Computed values

rhombohedral Ru3CoY2 in R-3m, No. 166
functional: r²SCAN
density: 8.72 g/cm³
energy above competing phases: 12 meV/atom
cohesive energy: 5.57 eV/atom
states at Fermi level: 0.66 per eV per atom

Sr3RuO6 in R-3
functional: r²SCAN
density: 4.85 g/cm³
energy above competing phases: 49 meV/atom
cohesive energy: 5.18 eV/atom
states at Fermi level: 0.57 per eV per atom

TiCoBi in F-43m
functional: r²SCAN
density: 9.77 g/cm³
cohesive energy: 4.17 eV/atom

rhombohedral Co4ThLa in R3m, No. 160
functional: r²SCAN
density: 10.21 g/cm³
energy above competing phases: 107 meV/atom
cohesive energy: 4.78 eV/atom
states at Fermi level: 0.52 per eV per atom

NaSCN in Pnma
functional: r²SCAN
density: 1.79 g/cm³
energy above competing phases: 60 meV/atom
cohesive energy: 4.56 eV/atom
lab value: density = 1.73 g/cm³ (rhombic, 293 K)

LaNi2GeH in Cmcm
functional: r²SCAN
density: 7.69 g/cm³
energy above competing phases: 12 meV/atom
cohesive energy: 4.48 eV/atom
states at Fermi level: 0.36 per eV per atom

kusachiite (CuBi2O4)
functional: r2SCAN+U+rVV10
density: 8.76 g/cm³
energy above competing phases: -27 meV/atom
lab value: density = 8.56 g/cm³

K6Li2MnW6O24·12H2O in R-3m
functional: r2SCAN+U+rVV10
density: 3.95 g/cm³
energy above competing phases: 6 meV/atom

monoclinic HfCeF7 in P21, No. 4
functional: r2SCAN+rVV10
density: 5.05 g/cm³
energy above competing phases: 58 meV/atom
cohesive energy: 6.12 eV/atom

PdAg4Au4 in I4/mmm
functional: r²SCAN
density: 14.35 g/cm³
energy above competing phases: 5 meV/atom
cohesive energy: 3.35 eV/atom
states at Fermi level: 0.24 per eV per atom

Sb3AsTe3 in R-3m
functional: r2SCAN+rVV10
density: 6.39 g/cm³
energy above competing phases: 22 meV/atom
cohesive energy: 2.78 eV/atom
states at Fermi level: 0.04 per eV per atom

Rb2B2Se7 in C2/c
functional: r²SCAN
density: 3.89 g/cm³
energy above competing phases: -17 meV/atom
cohesive energy: 3.49 eV/atom

hexagonal NbTh2B6C3 in P6/mmm, No. 191
functional: GGA-PBEsol
density: 8.45 g/cm³
energy above competing phases: -16 meV/atom
states at Fermi level: 0.27 per eV per atom

trigonal Ti2Ga2Mg2O9 in P-3c1, No. 165, ISPIN = 1
functional: r2SCAN+U+rVV10
density: 4.70 g/cm³

monoclinic MoHgO4 in C2/c, No. 15
functional: r2SCAN+U
density: 7.25 g/cm³
energy above competing phases: -61 meV/atom

triclinic CaH4P2O8 in P-1, No. 2
functional: r²SCAN
density: 2.59 g/cm³
energy above competing phases: -1 meV/atom
cohesive energy: 4.81 eV/atom
lab value: density = 2.58 g/cm³ (triclinic)

orthorhombic NiNbAs2 in Pnma, No. 62
functional: r2SCAN+rVV10
density: 8.18 g/cm³
energy above competing phases: -4 meV/atom
cohesive energy: 5.02 eV/atom
states at Fermi level: 0.37 per eV per atom

orthorhombic AlFeSi in Fddd, No. 70
functional: r²SCAN
density: 4.68 g/cm³
energy above competing phases: 124 meV/atom
cohesive energy: 4.46 eV/atom
states at Fermi level: 0.40 per eV per atom

tetragonal BiPd4Li3 in I4/mmm, No. 139
functional: r²SCAN
density: 9.11 g/cm³
energy above competing phases: 25 meV/atom
cohesive energy: 3.34 eV/atom
states at Fermi level: 0.43 per eV per atom

Cr(BF4)F in C2/c
functional: r2SCAN+U
density: 2.73 g/cm³
energy above competing phases: -4 meV/atom

monoclinic Sn5Se6 in C2/m, No. 12
functional: r2SCAN+rVV10
density: 5.82 g/cm³
energy above competing phases: 91 meV/atom
cohesive energy: 3.40 eV/atom
states at Fermi level: 0.34 per eV per atom

cubic IrCr2 in Fd-3m, No. 227
functional: r²SCAN
density: 13.50 g/cm³
energy above competing phases: 212 meV/atom
cohesive energy: 4.65 eV/atom
states at Fermi level: 0.63 per eV per atom

hexagonal AlNb4C2 in P63/mmc, No. 194
functional: GGA-PBEsol
density: 7.11 g/cm³
energy above competing phases: -16 meV/atom
states at Fermi level: 0.30 per eV per atom

orthorhombic HgZr3O in Cmcm, No. 63
functional: r²SCAN
density: 9.01 g/cm³
energy above competing phases: 8 meV/atom
cohesive energy: 5.36 eV/atom
states at Fermi level: 0.53 per eV per atom